Crystal; Space group; Method; Result
La2Ca2Sb2N; I4/mmm, No. 139; r2SCAN+rVV10; average interband ε₂ between 800 and 2500 nm 3.3
Au3PdBa2Ge4; P-4m2, No. 115; r2SCAN; "reflectance at 450 nm 41 %; reflectance at 550 nm 53 %; reflectance at 633 nm 53 %; reflectance at 650 nm 54 %"
NdPrCl6; P-6, No. 174; r2SCAN+rVV10 shifted to the HSE06 gap; "refractive index perpendicular to the c axis at 589 nm 1.95; index of refraction along c at a wavelength of 589 nm 1.99"
MoAgAsO6; P-31c, No. 163; r2SCAN; theoretical minimum vertical gap between the valence and conduction bands 0.33 eV
Co4YCaGe4; P4/mmm, No. 123; r2SCAN; "free-carrier plasma energy without interband screening 3.23 eV; lowest-energy plasmon 16.62 eV; solar absorptance αs (opaque) 48 %; visible transmittance T_vis at a film thickness of 10 nm 34 %; hyperbolic bandwidth 0.00 eV; average interband ε₂ between 800 and 2500 nm 29"
La2VN3; C2/c; r2SCAN; "N 2p orbital occupancy per atom 4.0; EF-referenced center of mass of the occupied N 2p partial DOS -3.89 eV"
GaPdCaGe2; I-4m2, No. 119; r2SCAN; "Pd 4d orbital occupancy per atom 9.4; EF-referenced center of mass of the occupied Pd 4d partial DOS -3.55 eV; Ga 4s orbital occupancy per atom 1.1; EF-referenced center of mass of the occupied Ga 4s partial DOS -7.42 eV; Ga 4p orbital occupancy per atom 2.2; EF-referenced center of mass of the occupied Ga 4p partial DOS -4.71 eV"
Pu2Cs2O7; C2/m, No. 12; r2SCAN; mean atomic volume 19 A^3/atom